Calculated properties

r2SCAN predicts that Cl at the asymmetric 60° grain boundary (-9 3 4)/(-5 -1 20) in C11b MoSi2 (energetically lowest configuration sampled, 3.32 solute atoms per square nanometre) (remark: not checked against measurements; the solute changed the boundary's structure; counted from an added atom in the bulk, though it's lower there on a host's site; may not be converged with the cell's size; a lower structure may exist) has a segregation energy from an interstitial site in bulk MoSi2 (negative if bound) (mean per solute atom) of -7.89 eV.